Simulation summary

α-cristobalite SiO2(101) with 4.9 single silanols per nm², Sr atom (bonded to 10 C, and to 3 O of the surface) of intact adsorbed SrCp2, coverage 0.61 per nm²
functional: PBEsol ΔSCF on r²SCAN+rVV10 geometries
remark: its lab check passed, but had no case like this; its calibration, in a metal, may not carry over
BE(Sr 3d5/2) relative to E_vac of the surface prior to adsorption (single-line experimental calibration): 138.32 eV